Computed values

Crystal, Case, Method, Remark, Ar kinetic energy after reflection [eV], E_out/Ein for reflected Ar [%], Kinetic energy of the Br ejected from the front [eV], Exit angle of the Br ejected from the front (from the normal) [degrees], Outgoing angle of the reflected argon atom with respect to the surface normal [°], Total scattering angle of reflected Ar with respect to the incident beam direction [°]
Br-terminated Si(100)-(2×1) (one Br per dimer atom), "one impact of a neutral 50 eV Ar atom, incident at 30° from the normal, on a line that passes 1.79 Å from Br 2.1 Å above the top and 1.40 Å from Si at the top, slab at 0 K", r2SCAN molecular dynamics, "not checked against measurements; one trajectory, not a mean", 1.62, 3.2, 1.89, 49, 18, 148